Q: What does transition-state theory on rev-vdW-DF2//r2SCAN+rVV10 (no better than guessing on published processes) give for the initial uptake of (1-ethyl-1,4-cyclohexadiene)(ethylbenzene)ruthenium after the inhibitor aniline (100 Pa; a full layer wherever it stays) on clean Ru(0001) compared with amorphous SiO2 with an OH density of 4.1 nm⁻² (under 10 Pa of precursor) (remark: this method missed its lab check on sticking probabilities; first steps on ideal surfaces, not a film's selectivity; one patch of a glass that a learned potential made; the limits are for a further step that takes 1 s or no time; the reference surface relaxed to a lower form; the slab has a lower form; this approach missed its lab check on selectivity; uptake on Ru(0001) is rough; uptake on SiO2 is rough)?
A: The minimum log10 ratio of the uptake rate on Ru(0001) to that on SiO2 at 150 °C is -12.4, the minimum log10 ratio of the uptake rate on Ru(0001) to that on SiO2 at 250 °C is -9.8, the minimum log10 ratio of the uptake rate on Ru(0001) to that on SiO2 at 350 °C is -7.9, the upper end of the range of log10(rate on Ru(0001) / rate on SiO2) for uptake at 150 °C is -6.3, the upper end of the range of log10(rate on Ru(0001) / rate on SiO2) for uptake at 250 °C is -2.0 and the upper end of the range of log10(rate on Ru(0001) / rate on SiO2) for uptake at 350 °C is -0.7.